Within ωB97X-D3(BJ), gaseous FeI(CO)4⁻ (singlet, anion of: tetracarbonyliodoiron) is found to have a Hirshfeld atomic charge of Fe of -0.15 e, a Hirshfeld atomic charge of I of -0.33 e, a minimum Hirshfeld fragment charge of one carbonyl ligand of -0.14 e and a highest net charge on an individual carbonyl ligand from Hirshfeld population analysis of -0.10 e.
Within r2SCAN+rVV10, the reaction Hf(NEtMe)4 → C12H31HfN4* + H* (by C-H scission; Hf(NEtMe)4 = tetrakis(ethylmethylamido)hafnium) at a full inhibitor layer of acetylacetone (enol) (bound by Hacac → C5H7O2* + ½ H2; 2.5 per nm²) on bare Ru(0001) (1.57 nm² cell) (remark: an unconfirmed saddle; the inhibitors move aside, over an unknown barrier) is found to have a length of the reacting C–H bond in the transition-state structure of 1.99 Å, a length of the reacting H–Ru bond in the transition-state structure of 1.69 Å and a length of the reacting C–Ru bond in the transition-state structure of 3.62 Å.
Within transition-state theory with Eckart tunneling on ωB97M-V//ωB97X-D3(BJ), the gas-phase silylation NiCp2 + SiH4 → Ni(SiH3)Cp + CpH (remark: not checked against measurements) is found to have a log10(k∞/cm³ molecule⁻¹ s⁻¹) at 100 °C of -36.2, a log10(k∞/cm³ molecule⁻¹ s⁻¹) at 200 °C of -31.2, a log10(k∞/cm³ molecule⁻¹ s⁻¹) at 300 °C of -27.8 and a log10(k∞/cm³ molecule⁻¹ s⁻¹) at 400 °C of -25.4.
Sn2Ni3 in Pnma, orthorhombic (structure optimized with r2SCAN, axes chosen so that c > a > b) was studied in LAK + Boltzmann transport with a constant relaxation time (remark: the same calculation in r2SCAN missed its lab check on Hall coefficients for a constant mean free path), where its ordinary RH at 295 K (H ∥ a, low-field limit, negative if electron-like) equals 1.60 ×10⁻¹⁰ m³/C, its ordinary Hall effect (OHE) coefficient in a weak b-axis magnetic field at 295 K (negative for electrons) equals 3.62 ×10⁻¹⁰ m³/C, its weak-field ordinary Hall constant at 295 K for a c-axis field (positive if hole-like) equals -1.08 ×10⁻¹⁰ m³/C and its low-field ordinary Hall constant at 295 K, averaged over field directions (positive if hole-like) equals 1.38 ×10⁻¹⁰ m³/C.
An O atom (bonded to 1 In, 1 Ga and 1 Zn; 2.87 Å from the defect) at interstitial H (charge +1; as a hydroxyl; nearest metals In at 2.4 Å, Zn at 2.5 Å, Zn at 2.6 Å, In at 2.6 Å and Ga at 2.7 Å) in glassy InGaZnO4 was studied in DFT (r2SCAN) (remark: not checked against measurements; a learned potential made the glass; without the cell's charged background, about 0.2 eV higher per unit of positive charge; with the core hole its sign may differ), where its initial-state ΔBE(O 1s) vs. the O mean in the defect-free film equals -0.33 eV and its initial-state chemical shift of the O 1s XPS binding energy from the same atom's defect-free value equals 0.20 eV.
Within hybrid DFT (HSE06), oxygen vacancy near the a-SiO2/a-InGaZnO4 interface (model 2) (1.8 Å into the amorphous SiO2 from interface 1, total charge 0, reaction: among the atoms of Si-Si + H2S, a step that breaks In-O, In-O, In-O, Zn-O, O-H, Si-S and S-H and forms Ga-O, In-O, In-O, In-O, In-O, In-S, Zn-S, Zn-O, O-H, Si-S and Si-H) (remark: one path at one site in one model; may include a change elsewhere in the stack; not checked against measurements) is found to have a final-state energy, EFS, with the bare neutral site and H2S in the gas phase as the energy zero of -3.01 eV.
polar orthorhombic (Pca21) HfO2 with Al on 6.25% of the cation sites and compensating vacancies on 1.56% of the O sites ((001) film at +1% biaxial strain, one quasi-random Hf30Al2O63 cell, single domain, axis 1 the long one and 3 along the polarization as counted from fluorite) was studied in DFT (r2SCAN) (remark: not checked against measurements), where its elastic constant C11 equals 264 GPa, its elastic constant C22 equals 380 GPa, its elastic constant C33 equals 389 GPa, its elastic constant C23 equals 124 GPa, its elastic constant C13 equals 78 GPa and its elastic constant C12 equals 92 GPa.
wurtzite AlN doped with 41.7% Sc on the cation sites, with the dopants aligned in continuous columns along the c axis (unstrained single-domain Al28Sc20N48 supercell) was studied in DFT-PBEsol, where its piezo coefficient d33 equals 51.0 pm/V, its piezo coefficient d31 equals -17.4 pm/V, its piezo coefficient d15 equals -2.2 pm/V and its d33,f (clamped film, along c) equals 20.69 pm/V.
atomic O adsorbed on Al-terminated RuAl(100) precovered with 20.5 O per nm² (1.07 nm² cell) was studied in RPBE//rev-vdW-DF2 (remark: the same calculation in rev-vdW-DF2 missed its lab check on clean surfaces; the surface itself rearranges; an adsorbed state may be short-lived; the layer has a lower arrangement that the search missed; may include a further rebuilding of the surface), where its E_f (vs. H2O(g), H2(g)) equals -0.66 eV and its adsorption energy difference from the bare surface (positive if weaker) equals 0.16 eV.
Within ωB97M-V//ωB97X-D3(BJ), gaseous AlF2⁻ (anion of: aluminium difluoride) is found to have a ground-state spin multiplicity (2S + 1) of 1.
A titanium-on-boron substitution in BN in F-43m, cubic was studied in DFT (r2SCAN), where its titanium Bader net charge at a total defect charge of +1 equals 1.98 e, its titanium Bader net charge at a total defect charge of 0 equals 1.70 e and its titanium Bader net charge at a total defect charge of -1 equals 1.37 e.
gaseous WS2 (name: tungsten disulfide) was studied in PBE0-D3(BJ)//ωB97X-D3(BJ) (remark: the singlet is spin-contaminated, so the true gap may differ much; a ground state's spin is unsure), where its singlet energy relative to the triplet (without ZPE) equals 0.16 eV.
Within PBE0-D3(BJ)/SMD//B3LYP-D4, NH2O⁻-mediated Si–O bond scission in the SiO2 model cluster Si(OSiH3)2F-OSiH3 in water (extra explicit waters: 3, etchant: 1 M, mechanism: associative) (remark: this method missed its lab check) is found to have a Gibbs energy ΔG of the post-reactive complex relative to the reactants at infinite separation (25 °C) of -17.8 kJ/mol.
The ligand transfer F* + SiCl3(CH3) → Cl* + SiFCl2(CH3), which hands Cl to a top Hf atom (originally bonded to 5 F and 3 O) on surface-fluorinated monoclinic HfO2(-111) (F coverage: 18.3 atoms/nm²) (surface unit cell of 1.31 nm²) was studied in r2SCAN+rVV10 (remark: the product has a lower form; the starting site has a lower form; the surface is metastable, as it has a lower form), where its zero-point correction to ΔEr, non-interacting reactants to non-interacting products equals 0.01 eV.
Within DD-PBE0 on HSE06 geometries, the silicon self-interstitial complexed with a substitutional boron dopant in diamond cubic Si in Fd-3m, cubic (charge 0, spin 1/2, about Cs symmetry, nucleus: Si with 4 Si at 2.33 to 2.36 Å, 3.25 Å from the atom with the most spin) (remark: this charge is never the stable one) is found to have an integrated spin magnetization in the atom's Voronoi volume of 0.134 electrons.
dissociative electron attachment to gas-phase TaHCl yielding TaCl⁻ + H was studied in PBE0-D3(BJ)//ωB97X-D3(BJ) (remark: not checked against measurements; includes a large, rough spin-orbit shift; a ground state's spin is unsure), where its thermochemical onset at 0 K equals 1.79 eV.
Within binary-encounter-Bethe (BEB) theory on Hartree-Fock orbitals with an ωB97M-V threshold, gaseous NbF4(NHMe) (name: tetrafluoro(methylamido)niobium) (remark: not checked against measurements; Hartree-Fock's electronic state may differ from DFT's) is found to have a ⟨σ_ion v⟩ for Maxwellian electrons at kT_e = 2 eV of 9e-17 m³/s, a ⟨σ_ion v⟩ for Maxwellian electrons at kT_e = 3 eV of 8.7e-16 m³/s, a ⟨σ_ion v⟩ for Maxwellian electrons at kT_e = 5 eV of 7.3e-15 m³/s and a ⟨σ_ion v⟩ for Maxwellian electrons at kT_e = 10 eV of 5.2e-14 m³/s.
An O atom (bonded to 2 O) of intact adsorbed O3 on Ir(111) surface with a 1/4 ML (2×2) oxygen overlayer in fcc hollow sites (coverage 0.98 × 10¹⁴ cm⁻²) was studied in r2SCAN on r2SCAN+rVV10 geometries (remark: at best metastable, as a reacted form is lower), where its Q_Bader of O (ground state) equals 0.03 e, its net Bader charge of the core-ionized oxygen atom, core-hole charge included equals -0.01 e and its core-hole-induced increase in the adsorbate's Bader electron count (overestimates CT) equals 0.88.
Within optB88-vdW//rev-vdW-DF2, the reaction MoF6* → MoF5* + F* on Mo(110) precovered with 14.3 Zn per nm² (1.12 nm² cell) (remark: the same calculation in rev-vdW-DF2 missed its lab check on clean surfaces' barriers; DFT didn't follow the whole path) is found to have a forward barrier Ea,fwd, referenced to the adsorbed reactant of 0.80 eV and a transition-state energy relative to the gas-phase reactant of -1.02 eV.
One HF molecule in amorphous fluorinated silicon oxide (SiOF) with 7 at.% fluorine (simulation cell Si36F8O68) (at rest in the deepest energy well of a single cell, centered 2.54 Å from the closest atom of the undisturbed matrix, with a closest contact of 1.69 Å between H and F) was studied in r2SCAN+rVV10 (remark: the glass is a bond-switching model), where its highest harmonic vibrational wavenumber of the guest in the rigid glass equals 3810 cm^-1, its guest harm. vib. freq. (2nd highest, glass fixed) equals 550 cm^-1, its guest harm. vib. freq. (3rd highest, glass fixed) equals 510 cm^-1, its 4th highest harmonic normal-mode frequency of the gas species with the glass network fixed equals 190 cm^-1, its 5th highest harmonic normal-mode frequency of the gas species with the glass network fixed equals 70 cm^-1 and its 6th highest harmonic normal-mode frequency of the gas species with the glass network fixed equals 60 cm^-1.
Within HSE06 ΔSCF on r2SCAN geometries, a Ga atom (with a share of the trapped electrons; neighbours O at 1.90, 1.93 and 1.98 Å; nearest metal Ga at 2.40 Å; 2.52 Å from the defect) at interstitial H (charge -1; as a hydroxyl; nearest metals Zn at 2.5 Å, Ga at 2.5 Å, Ga at 2.6 Å, Ga at 2.8 Å and Ga at 3.2 Å) in a-InGaZnO (In:Ga:Zn = 2:3:1) (remark: not checked against measurements; a learned potential made the glass; metals trap two of the electrons, and in HSE06 such forms are almost never as stable as charge +1; without the cell's charged background, about 0.2 eV higher per unit of positive charge) is found to have a gallium 2p core-level binding energy minus its mean value in the film without defects of -0.34 eV.
The reaction RuO4 → RuO3* + O* at a full inhibitor layer of 1,2,4-triazole (bound by triazole → C2H2N3* + ½ H2; 5.4 per nm²) on bare Cu(111) (1.48 nm² cell, gas at 10 Pa) was studied in transition-state theory on r2SCAN+rVV10 (remark: not checked against measurements; from a constrained structure, not a true saddle; the inhibitors move aside, over an unknown barrier; the rate leaves out the wait in a deeper state, so may be far too fast; the top may be a constrained point on the way into the layer; with estimated vibrations), where its log10 of the net turnover frequency in s⁻¹ at 150 °C, neglecting competing reactions equals 2.3, its log10 of the net turnover frequency in s⁻¹ at 250 °C, neglecting competing reactions equals 2.0 and its log10 of the net turnover frequency in s⁻¹ at 350 °C, neglecting competing reactions equals 1.4.
the gas-phase dissociation GaMe2(OAc) → GaMe2 + OAc was studied in PBE0-D3(BJ)//ωB97X-D3(BJ) (remark: not checked against measurements), where its bond dissociation energy D_0 equals 4.79 eV.
Within r2SCAN+rVV10, Rh on free-standing pristine graphene under +6% biaxial strain (tensile) (remark: this method missed its lab check) is found to have a maximum binding energy over all sites, relative to the free atom (positive = bound) of 2.04 eV, a saddle-point energy for passing through, measured from the free-atom limit of 1.73 eV, an energy of the Rh atom at its global minimum site, bulk Rh as reference of 3.75 eV and an energy relative to bulk Rh at the transition state for passing through of 7.51 eV.
HfCl4 adsorbed on a full inhibitor layer of 2,2,6,6-tetramethyl-3,5-heptanedione (enol) (bound by Hthd + NH2* → C11H19O2* + NH3; 1.7 per nm²), less one molecule per cell, on a-Si3N4 slab terminated by NH2 (4.3 nm⁻²) and NH (4.3 nm⁻²) (1.16 nm² surface unit cell) was studied in rev-vdW-DF2//r2SCAN+rVV10 (remark: not checked against measurements; one patch of a glass that a learned potential made; the reference layer relaxed to a lower form; the slab has a lower form), where its molecular adsorption energy (negative if bound) equals -1.68 eV.
Within r2SCAN+rVV10, the reaction O-H* + HfCl4 → O-HfCl3* + HCl at a full inhibitor layer of bis(dimethylamino)dimethylsilane (bound by SiMe2(NMe2)2 + H* → SiC4H12N* + C2H7N; 2.1 per nm²) on amorphous SiO2 with 4.1 OH per nm² (1.45 nm² cell) (remark: one patch of a glass that a learned potential made; the slab has a lower form) is found to have a Bader charge of the reacting O atom at the transition state of -1.50 e, a Bader charge of the reacting H atom at the transition state of 0.47 e, a Bader charge of the reacting Hf atom at the transition state of 2.53 e and a Bader charge of the reacting Cl atom at the transition state of -0.49 e.
Within DFT (r2SCAN), Si-for-Hf substitution in the TaN(001)/a-HfO2/TaN(001) stack (d = 2.4 Å from the electrode's outermost plane, interface 1, 1 N + 6 O coordination, 8.0×10¹³ cm^-2) (remark: one site in one model; includes a wider rearrangement of the stack; not checked against measurements) is found to have an E_form at the electrode EF (vs. Si and hcp Hf) of 2.97 eV.
Within rev-vdW-DF2 with HSE06 band edges, a tungsten-on-indium substitution in ordered In0.75Al0.25As in P-43m, cubic (ordered alloy, chemical potentials referenced to the elemental phases) (remark: not checked against measurements) is found to have an energy of defect formation with the Fermi level at the gap centre of 2.86 eV and a favoured charge state with the Fermi energy at the middle of the band gap of 1 e.
wurtzite-type GaN with magnesium substituted on 16.7% and zirconium on 16.7% of the cation sites ((0001) film, +2% biaxial strain, one Ga32Mg8Zr8N48 SQS) was studied in DFT (LDA) (remark: not checked against measurements), where its kt² equals 19.7 %.
the gas-phase dissociative electron attachment e⁻ + SnH2(C2H4) → SnH(C2H4) + H⁻ was studied in B2GP-PLYP-D3(BJ)//ωB97X-D3(BJ) (remark: not checked against measurements), where its thermochemical onset at 0 K equals 2.00 eV.
An unsupported Ø 0.47 nm nanowire with [110] axial orientation, made of AlTi in P4/mmm, tetragonal (indices of the four-atom cell, 3 atoms per repeat, as Al2Ti, 300 K, current along the wire) was studied in DFT (r2SCAN) (remark: not checked against measurements; the relaxation wasn't fully converged; magnetic here, unlike the bulk, perhaps spuriously; another spin state competes), where its ballistic conductance at E − EF = -0.2 eV equals 2.49 G₀, its ballistic conductance at E − EF = -0.1 eV equals 2.49 G₀, its ballistic conductance at E − EF = +0.1 eV equals 2.06 G₀ and its ballistic conductance at E − EF = +0.2 eV equals 2.64 G₀.
Within rev-vdW-DF2, Al-terminated Al3Ti(110) with one Al atom in the surface plane replaced by Br (Br does not stay on-site when relaxed) (remark: this method missed its lab check on pure metals) is found to have a formation energy of substitutional Br on the Al site relative to HBr(g) − 1/2 H2(g) and Al(s) of -0.64 eV and an energy of the impurity at this site relative to the same kind of site 5.4 Å deep (negative means more stable here) of -2.44 eV.